DFT results

| compound | symmetry | system | functional | lattice strain perpendicular to the (0001) planes [%] |
|---|---|---|---|---|
| O3-NaRhO2 | R-3m | +3% biaxial strain in the (0001) plane | DFT (PBEsol) | -2.564 |
| rhombohedral Ta4Nb3C7 | R-3m | -3% biaxial strain in the (0001) plane | DFT (PBEsol) | 2.322 |
| trigonal WVS2Te2 | P3m1 | +3% biaxial strain in the (0001) plane | PBE+D3(BJ) | -1.114 |
| hexagonal zinc telluride (ZnTe) | P6_3mc | -1% biaxial strain in the (0001) plane | DFT (PBEsol) | 0.562 |
| Y2NiAlO6 | R-3 | +1% biaxial strain in the (0001) plane | DFT (PBEsol) | -0.762 |
| hexagonal MgRh6P4 | P-6m2 | +2% biaxial strain in the (0001) plane | r2SCAN meta-GGA | -2.446 |
| MgCdTe2 | R3m | +0.75% biaxial strain in the (0001) plane | DFT (PBEsol) | -0.644 |
| rhombohedral PbMnI4 | R-3m | -0.5% biaxial strain in the (0001) plane | PBE+D3(BJ) | 0.353 |
| MgZn3Se2Te2 | P3m1 | +0.8% biaxial strain in the (0001) plane | DFT (PBEsol) | -0.509 |
| trigonal W2NbCrN4 | P3m1 | +2% biaxial strain in the (0001) plane | r2SCAN meta-GGA | -1.010 |
| hexagonal RuIr | P-6m2 | -1.2% biaxial strain in the (0001) plane | DFT (PBE) | 0.789 |
| hexagonal WMoSe2Te2 | P-6m2 | +0.5% biaxial strain in the (0001) plane | rev-vdW-DF2 | -0.246 |
| rhombohedral Co4GeSi3 | R3 | +0.75% biaxial strain in the (0001) plane | r2SCAN meta-GGA | -0.549 |
| rhombohedral AlInO3 | R-3c | -1% biaxial strain in the (0001) plane | DFT (PBE) | 0.602 |
| Ge7Si | P3m1 | +1% biaxial strain in the (0001) plane | DFT (PBEsol) | -0.354 |
| rhombohedral perovskite BiAlO3 | - | -1% biaxial strain in the (0001) plane | DFT (PBEsol) | 0.477 |